Calculated properties

Task: estimate the rev-vdW-DF2 result for W(NtBu)2(NMe2)2 adsorbed on bare W(110) (coverage 0.67 per nm², intact) (remark: partly dissociated, with a bond stretched by over 18%; at best metastable, as a reacted form is lower in r2SCAN+rVV10).
Answer: minimum W–W bond length, adsorbate to surface 2.67 Å